[SevenNet-l3i5 (machine-learned potential)] cubic ordered ZnTe0.25Se0.75 (#215), S substitutional on Te (STe), 1 out of 4: substitution energy = -0.70 eV
[PBE+D3] monoclinic AlBP2 (#12), (100) surface plane, 5.9 Å thick: density of states within about 0.2 eV of the Fermi level = 0.221 states/eV per atom
[HSE06] GeO2 (P43212), (100) surface, 5.0 Å film: calculated band gap = 5.29 eV [lab value: bulk GeO2 (rutile, P42/mnm): band gap 4.68 eV]
[revPBE] rhombohedral TiBiRu2O6 (#146): largest spin moment on one atom = 0.290 μB
[PBE] cubic ordered Mg0.25Zn0.75Se (#215): volume = 24.4 Å³ per atom
[PBE] Ge4Si (Cm), Al substituting for Ge (site 1 of 8), 1 in 24: lattice constant a = 6.981 Å, lattice constant b = 4.032 Å, lattice constant c = 16.66 Å, mean distance from the doped site to its 4 nearest neighbours = 2.481 Å, change in volume per atom = 0.240 %
[r2SCAN] monoclinic In3AlGa2N6 (#8) (remark: doubtful: it includes the strain energy of another functional's geometry): energy of mixing from InGaN2 and InAlN2 in the Cm structure = -1.781 meV/atom
[HSE06] C40 CrSi2, (0001) surface plane, 12.6 Å thick (remark: doubtful): ionization potential = 4.24 eV